Calculated properties

Formula; Symmetry; Case; Theory; Electron affinity [eV]
(112̄0)-oriented ordered Mg₀.₂₅Hg₀.₇₅Te surface; R3m; 6.9-Å-thick slab; HSEsol; 3.88